Calculated properties

Q: What does GGA-PBEsol give for cubic Cr$_{3}$Pd in Pm$\bar{3}$n?
A: The heat of formation is 0.20 eV per atom.

Q: What does rev-vdW-DF2 give for trigonal ordered PtS$_{0.2}$Se$_{1.6}$Te$_{0.2}$ in P3m1?
A: The heat of formation is -0.37 eV per atom.

Q: What does MACE-MPA-0 (machine-learned potential) give for orthorhombic Cs$_{2}$Na$_{2}$HfTe$_{4}$ in C222?
A: The heat of formation is -1.01 eV per atom.

Q: What does r²SCAN give for Cr3Co in Pm-3n (remark: doubtful)?
A: The heat of formation is 0.28 eV per atom.

Q: What does HSE give for MoOF4 in C2/c (remark: doubtful: it includes the strain energy of another functional's geometry)?
A: The heat of formation is -2.45 eV per atom.
Experimentally, MoOF4 (P21/c) has a formation enthalpy of -1380 kJ/mol, or -2.384 eV/atom (298 K).

Q: What does PET-OMat-S (machine-learned potential) give for Mn7Al2 in P-3m1?
A: The heat of formation is -0.16 eV per atom.

Q: What does TM give for monoclinic LaHf$_{5}$N$_{4}$ in C2/m (remark: doubtful: it includes the strain energy of another functional's geometry)?
A: The heat of formation is -1.32 eV per atom.

Q: What does GGA-PBEsol give for C15 PuNi$_{2}$?
A: The heat of formation is -0.41 eV per atom.